First-principles data

crystal; space group; case; method; calculated electronic band gap [eV]
MgAg2In intermetallic; No. 225; on the lattice of LiAg2In; rVV10; 0.00